Q: What does r2SCAN give for Sr₆Rh₅O₁₅ (space group R32, #155)?
A: The mean electron effective mass is 26.00 m_e.

Task: estimate the r2SCAN result for Ca3Al2N4 (space group P21/c).
Answer: mean electron effective mass 0.43 m_e

Task: estimate the r2SCAN result for Cs2PtNpO6 (space group I4/mmm).
Answer: mean electron effective mass 2.00 m_e

Q: What does r2SCAN give for PbCu₂F₆ (space group C2/m, #12)?
A: The mean electron effective mass is 25.00 m_e.